Computed values

1. germanium dangling bond back-bonded to three germanium atoms near the interface of HfO2 with Ge(001), 0.7 Å into the Ge from interface 2, the lower (001) face of Ge against HfO2, total charge -1, reaction: Ge-H + H in a bond of the channel → bare Ge + H2: DFT-r2SCAN (remark: one path at one site in one model; the bonds that change differ from those named; not checked against measurements) energy of the initial state relative to the neutral dangling bond alone, H2 in the gas and an electron at the conduction edge of Ge 0.31 eV, energy of the transition state relative to the neutral dangling bond alone, H2 in the gas and an electron at the conduction edge of Ge 1.02 eV, energy of the final state relative to the neutral dangling bond alone, H2 in the gas and an electron at the conduction edge of Ge -0.51 eV
2. pristine monoclinic HfO2(-111), one impact of a neutral 50 eV Xe atom, along the surface normal, aiming point 0.1 Å from the uppermost Hf atom, trajectory missing O at the top by 1.69 Å and Hf 0.9 Å below the top by 0.10 Å, 0 K slab, at the instant of maximum force on the projectile: r2SCAN+rVV10 on r2SCAN geometries (remark: not checked against measurements; one trajectory, not a mean) potential energy (relative to the slab at rest and the projectile far away) 31.14 eV
3. H-passivated GaN(0001), except at the reaction site, reaction Zn(C2H5)2(g) + NH2* → NH(ZnC2H5)* + C2H6(g) (exchange with a surface group; the two bonds swap partners) at a surface Ga atom, 3/4 ML H, with an H-terminated Ga neighbour, 1.05 nm² supercell: r2SCAN+rVV10 (remark: the saddle covers only a later part of the step; the surface rearranged as it relaxed) zero-point correction to the activation barrier (from the start of the path) -0.15 eV, zero-point correction to the transition-state energy (relative to the separated reactants) -0.09 eV
4. amorphous In-Ga-Zn oxide (In:Ga:Zn = 4:2:3), O atom (bonded to 2 In and 2 Zn; 3.54 Å from the defect) at an O vacancy (charge +2; the missing O was bonded to 1 In, 1 Ga and 1 Zn; nearest metals In at 2.3 Å, Zn at 2.7 Å, Zn at 2.7 Å, Ga at 3.2 Å and Ga at 3.4 Å): DFT-r2SCAN (remark: such values missed their lab check; a learned potential made the glass; includes a lasting rearrangement of the glass) quadrupole coupling C_Q of ¹⁷O -3.49 MHz, field-gradient asymmetry η 0.16
5. an O vacancy near the interface of Hf0.5Zr0.5O2/SiO2 on Si(001), 0.2 Å into the Si from interface 4, the lower (001) face of Si against SiO2, at a site bonded to 2 Si: DFT-r2SCAN (remark: one site in one model; the same calculation in HSE06 missed its lab check) effective correlation energy U (charge -1) -1.23 eV
6. gaseous Mo(iPrCp)2H, name: hydridobis(isopropylcyclopentadienyl)molybdenum: G0W0@ωB97X-D3(BJ)//ωB97X-D3(BJ) (remark: not checked against measurements) binding energy of occupied level 19 (counted from the highest, with levels of like energy grouped) 15.3 eV, binding energy of occupied level 20 (counted from the highest, with levels of like energy grouped) 16.6 eV, binding energy of occupied level 21 (counted from the highest, with levels of like energy grouped) 17.5 eV, binding energy of occupied level 22 (counted from the highest, with levels of like energy grouped) 17.8 eV, binding energy of occupied level 23 (counted from the highest, with levels of like energy grouped) 19.5 eV, binding energy of occupied level 24 (counted from the highest, with levels of like energy grouped) 22.1 eV
7. the reaction Si3H8* → SiH3SiH2* + SiH3* on Si-terminated tetragonal MoSi2(112) precovered with 8.1 Cl per nm², 1.24 nm² cell: harmonic transition-state theory on optB88-vdW//rev-vdW-DF2 (remark: the same calculation in rev-vdW-DF2 missed its lab check on clean surfaces' barriers; the surface itself rearranges; the layer rearranges into a higher form than its reference, and a lower one may exist; the layer has a lower arrangement that the search missed; may include a further rebuilding of the surface; DFT didn't follow the whole path) log10 of the backward rate constant in s⁻¹ (300 °C, per site at unit coverages) -4.8
8. Ti at the Σ9 (114)[1-10] symmetric tilt grain boundary in bcc W, substituting for W, 4.69 solute atoms per nm²: PBEsol + Landauer transport (remark: the same calculation in r2SCAN missed its lab check on pure metals' clean boundaries; may not be converged) specific resistance added to the clean boundary's 0.010 fΩ m², specific resistance 1.23 fΩ m², mean electron reflection probability 54.0 %, Landauer conductance per area 0.4381 ×10¹⁵ S/m²
9. V_As + S near the Al2O3/In0.5Ga0.5As(001) interface with cation termination, 2.0 Å beneath interface 1 in In0.5Ga0.5As, upper cation-terminated (001) In0.5Ga0.5As–Al2O3 interface: TASK (remark: one site in one model; one charge is only metastable; the same calculation in HSE06 missed its lab check) transition level above valence band of In0.5Ga0.5As (+1/0) 1.25 eV, transition level above valence band of In0.5Ga0.5As (+1/-1) 1.19 eV, transition level above valence band of In0.5Ga0.5As (0/-1) 1.13 eV
10. diamond cubic Si, Sn–Se complex (SnSi–SeSi), most favourable atomic arrangement for each defect charge: DFT-HSE06 lowest principal value of the elastic dipole (positive if it expands the crystal) (charge 0) 5.8 eV, middle principal value of the elastic dipole (positive if it expands the crystal) (charge 0) 10.6 eV, highest principal value of the elastic dipole (positive if it expands the crystal) (charge 0) 10.6 eV
11. alpha-quartz SiO2 (P3221, #154), Sn–As complex (SnSi–AsSi), charge 0, spin 1/2, about C1 symmetry, nucleus: Si with 4 O at 1.61 to 1.62 Å, 3.15 Å from the atom with the most spin: DFT-HSE06 (remark: this charge is never the stable one; the isotropic part lacks core polarization) isotropic ²⁹Si hyperfine coupling a -20.2 MHz, axial ²⁹Si hyperfine coupling b (A∥ = a + 2b) -3.05 MHz
12. amorphous Ga-Zn mixed oxide with a molar Ga-to-Zn ratio of 1:5, Zn atom (bonded to 3 O; 2.42 Å from the defect) at interstitial H (charge -1; as a hydroxyl; nearest metals Zn at 2.3 Å, Zn at 2.3 Å, Zn at 2.4 Å, Zn at 2.4 Å and Zn at 2.5 Å): DFT-r2SCAN (remark: not checked against measurements; a learned potential made the glass; it may ionize in a larger cell; metals trap two of the electrons, and in HSE06 such forms are almost never as stable as charge +1; includes a lasting rearrangement of the glass; without the cell's charged background, about 0.2 eV higher per unit of positive charge; with the core hole its sign may differ) initial-state Zn 1s binding-energy shift (relative to its element's mean in the defect-free film) 0.60 eV, initial-state Zn 1s binding-energy shift (relative to the same atom without the defect) -0.46 eV
13. rhombohedral AlLaO3 (R-3c, #167), Sr–N complex (SrLa–NO), charge +2, atom: O with 1 N at 1.46 Å, 1 Al at 1.97 Å, 3 La at 2.60 to 3.10 Å and 1 Sr at 2.74 Å, 1.5 Å from the defect: PBEsol ΔSCF on r2SCAN geometries (remark: such values missed their lab check) core-level O 1s binding-energy shift (relative to the perfect crystal) 2.51 eV
14. stibnite Sb2S3, N substituting for S (NS), 4c site, 3 Sb neighbors, mean distance 2.75 Å, chemical potentials giving the lowest formation energy: Δμ(N) = -1.03 eV, Δμ(S) = -0.53 eV (elemental references): r2SCAN+rVV10 with HSE06 band edges (remark: a lower state may be missing; an unsure finite-size correction; not checked against measurements) formation energy with Fermi level at valence band top (charge +5) 0.69 eV
15. Pd migration in bulk Rh: DFT-PBEsol (remark: the same calculation in r2SCAN missed its lab check) activation energy including any defect formation 3.94 eV
16. C dangling bond back-bonded to three Si atoms near the interface of SiO2 on the polar (0001) and (000-1) faces of 4H-SiC, 0.8 Å into the 4H-SiC from interface 2, the C face, (000-1), of 4H-SiC against SiO2, total charge 0, reaction: C-H + HF → C-F + H2: r2SCAN + harmonic transition-state theory (remark: one path at one site in one model; an end point may not be fully relaxed; only H's modes are counted; no tunnelling; not checked against measurements) kinetic isotope effect on the forward rate, hydrogen over deuterium (at 125 °C) 3.8, kinetic isotope effect on the forward rate, hydrogen over deuterium (at 400 °C) 2.1, kinetic isotope effect on the reverse rate, hydrogen over deuterium (at 400 °C) 1.3